Calculated properties

With r²SCAN+rVV10, we obtain for La3RuN5 (P4/ncc) a formation enthalpy of -1.1 eV/atom.

With DFT-r2SCAN, we obtain for triclinic As6CoOs2 (P-1, #2) a formation enthalpy of -0.3 eV/atom.

Calculations on rhombohedral Al4Zn (R-3m, #166) with DFT-r2SCAN yield a formation enthalpy of 0.0 eV/atom.

With r²SCAN+rVV10, we obtain for C2H4B7N7 (Pm) a formation enthalpy of -1.0 eV/atom.

Calculations on monoclinic AuBa2O3 (C2/m, #12) with r²SCAN+rVV10 yield a formation enthalpy of -2.1 eV/atom.

Calculations on tetragonal AlCu8 (I4/mmm, #139) with DFT-r2SCAN yield a formation enthalpy of -0.1 eV/atom.

With DFT-r2SCAN, we obtain for trigonal Bi2Se2Te (P-3m1, #164) a formation enthalpy of -0.3 eV/atom. Experiment gives Bi2Se2Te (R-3m) a formation enthalpy of -128 kJ/mol.

With vdW-DF-cx, we obtain for Cu2PaTe3 (Cmcm) a formation enthalpy of -0.4 eV/atom.

With r²SCAN+rVV10, we obtain for monoclinic Br3Cl3INb3Te (Cm, #8) a formation enthalpy of -1.2 eV/atom.

With r²SCAN+rVV10, we obtain for orthorhombic AlSSe2Y (Pnma, #62) a formation enthalpy of -1.6 eV/atom.

Calculations on CsY4BiTe4 (R-3m) with DFT-r2SCAN yield a formation enthalpy of -1.5 eV/atom.

Calculations on TaCrGe (P-62m) with DFT-r2SCAN yield a formation enthalpy of -0.2 eV/atom.

With DFT-r2SCAN, we obtain for NiPd2Sn4 (R-3m) a formation enthalpy of -0.3 eV/atom.

Calculations on orthorhombic H6Th2Y (Cmmm, #65) with DFT-r2SCAN yield a formation enthalpy of -0.7 eV/atom.

With r²SCAN+rVV10, we obtain for orthorhombic AgCsGd2S4 (Cmcm, #63) a formation enthalpy of -1.8 eV/atom.

Calculations on α-PbO2-type SnO2 (Pbcn) with r²SCAN+rVV10 yield a formation enthalpy of -1.9 eV/atom. Experimentally, SnO2 (tetragonal, P42/mnm) has a formation enthalpy of -580.7 kJ/mol, or -2.006 eV/atom (298 K).

With DFT-r2SCAN, we obtain for cubic CuGa12Y4 (Im-3m, #229) a formation enthalpy of -0.5 eV/atom.

Calculations on hexagonal Ga4Pt2Sc (P6_3/mmc, #194) with DFT-r2SCAN yield a formation enthalpy of -0.8 eV/atom.

With r²SCAN+rVV10, we obtain for triclinic AlGeNaSn4 (P1, #1) a formation enthalpy of -0.1 eV/atom.

Calculations on orthorhombic Nb4NiZr4 (Cmc2_1, #36) with DFT-r2SCAN yield a formation enthalpy of 0.0 eV/atom.

Calculations on SrLaSe2 (P4/mmm) with DFT-r2SCAN yield a formation enthalpy of -2.3 eV/atom.

With optB86b-vdW, we obtain for trigonal Hg2Ti (P-3m1, #164) a formation enthalpy of 0.1 eV/atom.

Calculations on 1T-CS2Ta2 with DFT-r2SCAN yield a formation enthalpy of -1.1 eV/atom.

Calculations on trigonal O18Ra6SnTi3Zr2 (P-3m1, #164) with DFT-HSE06 yield a formation enthalpy of -3.0 eV/atom.